Simulation summary

reaction Rh(EtCp)(cod)(g) + 15 NH3(g) → Rh(s) + 15 HCN(g) + 51/2 H2(g), cod: 1,5-cyclooctadiene
functional: RPBE//rev-vdW-DF2
remark: this method missed its lab check, putting depositions too far uphill
electronic energy of reaction: 30.66 eV
reaction free energy at 200 °C with each gas at 1 bar: 8.81 eV
reaction free energy at 300 °C with each gas at 1 bar: 5.49 eV
reaction free energy at 400 °C with each gas at 1 bar: 2.10 eV

reaction Ru(PF3)5(g) + 15/2 H2(g) + 5 NH3(g) → Ru(s) + 5/2 N2(g) + 5 PH3(g) + 15 HF(g)
functional: r2SCAN+rVV10//rev-vdW-DF2
remark: this method missed its lab check, putting depositions too far uphill
electronic energy of reaction: 15.47 eV
reaction free energy at 200 °C with each gas at 1 bar: 7.77 eV
reaction free energy at 300 °C with each gas at 1 bar: 6.29 eV
reaction free energy at 400 °C with each gas at 1 bar: 4.82 eV

reaction IrCp(CO)2(g) + 5/8 N2H4(g) → Ir(s) + 3/4 CpH(g) + 5/4 HCN(g) + 2 CO(g) + 7/8 H2(g)
functional: optB88-vdW//rev-vdW-DF2
remark: this method missed its lab check, putting depositions too far uphill
electronic energy of reaction: 2.31 eV
reaction free energy at 200 °C with each gas at 1 bar: -0.34 eV
reaction free energy at 300 °C with each gas at 1 bar: -0.81 eV
reaction free energy at 400 °C with each gas at 1 bar: -1.28 eV

reaction Mo(CH2CHCH2)Cp(CO)2(g) + 18 H2O(g) → Mo(s) + 10 CO2(g) + 23 H2(g)
functional: rev-vdW-DF2
remark: this method missed its lab check, putting depositions too far uphill
electronic energy of reaction: 7.34 eV
reaction free energy at 200 °C with each gas at 1 bar: -3.67 eV
reaction free energy at 300 °C with each gas at 1 bar: -5.13 eV
reaction free energy at 400 °C with each gas at 1 bar: -6.64 eV

reaction MoO2Cl2(g) + 3 SiH3CH3(g) → MoSi2(s) + SiCl2(g) + 2 CO(g) + 15/2 H2(g) + CH3(g)
functional: r2SCAN+rVV10//rev-vdW-DF2
remark: this method missed its lab check, putting depositions too far uphill
electronic energy of reaction: 6.27 eV
reaction free energy at 200 °C with each gas at 1 bar: 1.08 eV
reaction free energy at 300 °C with each gas at 1 bar: 0.19 eV
reaction free energy at 400 °C with each gas at 1 bar: -0.71 eV

reaction Ni(tmeda)Cl2(g) + 4 SiH3Cl(g) → NiSi(s) + tmeda(g) + 3 SiCl2(g) + 6 H2(g), tmeda: tetramethylethylenediamine
functional: RPBE//rev-vdW-DF2
remark: this method missed its lab check, putting depositions too far uphill
electronic energy of reaction: 1.87 eV
reaction free energy at 200 °C with each gas at 1 bar: -1.72 eV
reaction free energy at 300 °C with each gas at 1 bar: -2.38 eV
reaction free energy at 400 °C with each gas at 1 bar: -3.04 eV

the reaction Ni(CH2CHCH2)Cp(g) + 13/5 Al(C2H5)3(g) → NiAl(s) + 8/5 Al(C2H5)2Cp(g) + 23/5 C2H4(g) + 33/10 H2(g)
functional: RPBE//rev-vdW-DF2
remark: this method missed its lab check, putting depositions too far uphill
electronic energy of reaction: 1.95 eV
reaction free energy at 200 °C with each gas at 1 bar: -2.32 eV
reaction free energy at 300 °C with each gas at 1 bar: -3.04 eV
reaction free energy at 400 °C with each gas at 1 bar: -3.77 eV

reaction TiI4(g) + 3/5 [AlI3]2(g) + 7/2 H2(g) → TiAl(s) + 1/5 AlI3(g) + 7 HI(g)
functional: r2SCAN+rVV10//rev-vdW-DF2
remark: this method missed its lab check, putting depositions too far uphill
electronic energy of reaction: 7.37 eV
reaction free energy at 200 °C with each gas at 1 bar: 5.65 eV
reaction free energy at 300 °C with each gas at 1 bar: 5.34 eV
reaction free energy at 400 °C with each gas at 1 bar: 5.03 eV

reaction NiCl2(g) + 15/4 SiH3Cl(g) → NiSi2(s) + 1/2 SiCl4(g) + 5/4 SiHCl3(g) + 5 H2(g)
functional: rev-vdW-DF2
remark: this method missed its lab check, putting depositions too far uphill
electronic energy of reaction: -4.63 eV
reaction free energy at 200 °C with each gas at 1 bar: -5.25 eV
reaction free energy at 300 °C with each gas at 1 bar: -5.35 eV
reaction free energy at 400 °C with each gas at 1 bar: -5.46 eV

reaction 5 Ni(acac)2(g) + 13 Al(C2H5)3(g) → Ni5Al3(s) + 10 Al(C2H5)2(acac)(g) + 19 C2H4(g) + 19/2 H2(g), acac: acetylacetonate
functional: r2SCAN+rVV10//rev-vdW-DF2
remark: this method missed its lab check, putting depositions too far uphill
electronic energy of reaction: -8.81 eV
reaction free energy at 200 °C with each gas at 1 bar: -23.16 eV
reaction free energy at 300 °C with each gas at 1 bar: -25.63 eV
reaction free energy at 400 °C with each gas at 1 bar: -28.09 eV

reaction Co(iPr-dad)2(g) + 2 SiHCl3(g) → CoSi(s) + SiCl4(g) + 4 CH3CHCH2(g) + 4 HCN(g) + 2 H2(g) + 2 HCl(g), iPr-dad: 1,4-diisopropyl-1,4-diazabutadiene
functional: RPBE//rev-vdW-DF2
remark: this method missed its lab check, putting depositions too far uphill
electronic energy of reaction: 5.76 eV
reaction free energy at 200 °C with each gas at 1 bar: -2.90 eV
reaction free energy at 300 °C with each gas at 1 bar: -4.48 eV
reaction free energy at 400 °C with each gas at 1 bar: -6.05 eV

reaction 2 TiAl(s) + H2(g) → TiAl2(s) + TiH2(s)
functional: optB88-vdW//rev-vdW-DF2
remark: not checked against measurements
electronic energy of reaction: -1.23 eV
reaction free energy at 200 °C with each gas at 1 bar: -0.45 eV
reaction free energy at 300 °C with each gas at 1 bar: -0.31 eV
reaction free energy at 400 °C with each gas at 1 bar: -0.16 eV